Calculated properties

[r²SCAN] MgMnNi2 [Fm-3m, No. 225]: D_calc = 6.36 g/cm³, energy relative to competing phases = 17 meV/atom, cohesive energy (E_coh) = 3.77 eV atom⁻¹, density of states at the Fermi level = 0.20 per eV per atom
[r²SCAN] Mn2CoGa2 [I4/mmm, No. 139]: ΔE_f = -0.2 eV atom⁻¹
[r²SCAN] Hf3In2Ga [Cmmm, No. 65]: magnetic moment per atom = 0.0 Bohr magnetons per atom
[r²SCAN] HfMnNiZn2Ge4 [P-4m2]: D_calc = 8.01 g/cm³, energy relative to competing phases = 114 meV/atom, cohesive energy (E_coh) = 3.83 eV atom⁻¹, density of states at the Fermi level = 0.36 per eV per atom
[r²SCAN] BaIn2ZrSe6 [P-1, No. 2]: volume = 31 Å3/atom
[r²SCAN] NiWN2 [P6_3/mmc, No. 194]: B_0 = 296 GPa
[HSE] Na3AlSiO4(CO3) [P2_1/m, No. 11]: calculated band gap = 6.1 eV
[r2SCAN+rVV10] P2S5 [P31m, No. 157]: magnetic moment per atom = 0.0 Bohr magnetons per atom
[r²SCAN] Mn2Fe3 [Cmme, No. 67], (021) slab: surface energy σ = 2.1 J/m^2
[r²SCAN] tetragonal Mo5Si3 [I4/mcm], (100) surface: surface energy σ = 2.5 J/m^2
[r2SCAN+rVV10] CuSc2Te2F4 [C2/m, No. 12]: ΔE_f = -2.8 eV atom⁻¹
[r2SCAN+U+rVV10] BiCoGaO6 [P321, No. 150]: ΔE_f = -1.3 eV atom⁻¹
[r2SCAN+U] Ni3Mo7O20 [Cmmm, No. 65]: maximum local moment m_max = 1.67 μB, saturation magnetic polarisation J_s = 0.07 T
[r2SCAN+rVV10] BiAlTe2 [P2_1/m, No. 11], ISPIN = 1: calculated band gap = 0.0 eV
[HSE] LiMgZnAlTe4 [I-4, No. 82]: calculated minimum direct energy gap = 3.06 eV
[r²SCAN] BaB5O4 [Pmn21]: D_calc = 4.33 g/cm³, energy relative to competing phases = 40 meV/atom, cohesive energy (E_coh) = 6.47 eV atom⁻¹